When a (001) film of ScTiSi (about 7 Å thick (on the ordered crystal's own axes), with Y for the outermost Sc) is calculated with PBEsol, the density of states within about 0.2 eV of the Fermi level is 0.773 states/eV per atom.
We ran LDA on the (0001) surface plane of ScPt3Ga3 (R-3, No. 148) (11.7 Å thick film) and found that its density of states within about 0.2 eV of the Fermi level is 0.290 states/eV per atom.
When the (100) surface plane of ScTiN (Pnma, No. 62) (8.0 Å thick film) is calculated with r2SCAN+D3(BJ) (remark: doubtful: the cells may differ in a second way, such as a distortion that only some of them made, so their differences needn't come from the stated change), the density of states within about 0.2 eV of the Fermi level is 0.841 states/eV per atom.
We ran r2SCAN+D3(BJ) on the (100) surface plane of Cu2AlTeSe2 (Cmc21, No. 36) (17.7 Å thick film) and found that its density of states within about 0.2 eV of the Fermi level is 0.592 states/eV per atom.
We ran SOGGA on the (11-20) surface of CaCu2Al (R-3m) (12.6 Å film) and found that its density of states within about 0.2 eV of the Fermi level is 0.580 states/eV per atom.
We ran PBEsol on a (100)-oriented film of SrPd2P4 (slab thickness of about 10 Å, indexed in the ordered cell, P atoms nearest the surface replaced with As) and found that its density of states within about 0.2 eV of the Fermi level is 0.187 states/eV per atom.
When the (110) surface plane of Zr5Ru4Cu (P4/mmm, No. 123) (4.6 Å thick film) is calculated with PBEsol, the density of states within about 0.2 eV of the Fermi level is 0.811 states/eV per atom.
We ran vdW-DF3-opt1 on the (001) surface plane of Ni4Cu4Zn (I4/mmm, No. 139) (7.1 Å thick film) and found that its density of states within about 0.2 eV of the Fermi level is 1.073 states/eV per atom.
We ran HSE06 on a (001)-oriented film of ZrPdIn2 (slab thickness of about 10 Å, indexed in the ordered cell, In atoms nearest the surface replaced with Ga) and found that its density of states within about 0.2 eV of the Fermi level is 0.444 states/eV per atom.
We ran HSEsol on a (001)-oriented film of Ti2MoGe2Si4 (with a thickness of about 13 Å, orientation given in the ordered crystal's own axes) and found that its density of states within about 0.2 eV of the Fermi level is 0.499 states/eV per atom.
We ran PBEsol on a (010)-oriented film of Sc2NiAs (with a thickness of about 9 Å, orientation given in the ordered crystal's own axes) (remark: doubtful: the cells may be in different spin or electronic states, so their differences needn't come from the stated change) and found that its density of states within about 0.2 eV of the Fermi level is 1.008 states/eV per atom.
When the (110) surface plane of Sc3Te4 (C2/m, No. 12) (11.6 Å thick film) is calculated with HSE12, the density of states within about 0.2 eV of the Fermi level is 0.278 states/eV per atom.